Calculated properties

crystal	symmetry	system	method	remark	result
WMoS2Se2	Pm	Cl substituting for Se (site 1 of 4), 12.5% Cl	r2SCAN+D3(BJ)	-	cell parameter a 5.583 Å; cell parameter along the b axis 3.221 Å; unit-cell parameter c 12.67 Å; average bond length at the dopant site (3 nearest neighbors) 2.514 Å; volume change per atom -1.065 %
BaFe2P2	I4/mmm	(101) surface plane, 7.2 Å film	PBEsol	doubtful	surface formation energy 1.67 J/m^2
CdZn5S6	P3m1	-	SevenNet-0 (machine-learned potential)	-	stiffness matrix element C44 22.69 GPa; Poisson's ratio (Hill) 0.323; vL (polycrystal) 4.956 km/s; aggregate shear-wave velocity VS 2.532 km/s; Debye temperature derived from elastic moduli 305.3 K
monoclinic cobalt monogermanide	-	-	PBEsol	-	shortest nearest-neighbor distance 2.351 Å
BrCl5H4K2O2	P1	-	HSE06@PBE	-	calculated Eg 3.77 eV
KHg2	-	(110) film, about 9 Å thick	PBEsol	-	cell parameter a 6.497 Å; cell parameter along the b axis 6.497 Å; mean nearest-neighbour (NN) spacing 3.151 Å; out-of-plane distance between the outermost atoms 7.842 Å
RbF (rubidium fluoride)	Fm-3m	(001) surface plane, 8.2 Å film	PBEsol	doubtful: it includes the strain energy of another functional's geometry	surface formation energy 0.21 J/m^2
HfN3TiZr	Imm2	-	r²SCAN	-	average volume per atom 11.1 Å³/atom
CrCl3 (chromium(III) chloride)	-	2D form	HSE06	-	electron affinity (EA) 4.65 eV
CdSeTeZn	Cm	neutral Se vacancy defect (v_{Se}) (next to 3 Cd and 1 Zn), 24-atom cell, from the pure elements	PBEsol	-	defect formation energy 2.59 eV
CoNiSi2V2	P-4m2	neutral Co self-interstitial (Co_{i}), 24-atom cell, from the pure elements	SevenNet-0 (machine-learned potential)	-	defect formation energy -0.62 eV
epsilon-iron monosilicide	P213	(001) surface plane, 8.9 Å film	r²SCAN	doubtful	workfunction 4.60 eV